MnCoPd₃Ni₃ intermetallic (#115) / DFT-PBEsol / near-Fermi-level density of states (DOS, window half-width ≈ 0.2 eV): 1.107 states/eV per atom / spin polarization near E_F: -66.38 % / maximum atom-resolved spin moment: 3.814 μB
Hf₂CuAl₃ intermetallic (#8) / DFT-PBEsol / near-Fermi-level density of states (DOS, window half-width ≈ 0.2 eV): 0.367 states/eV per atom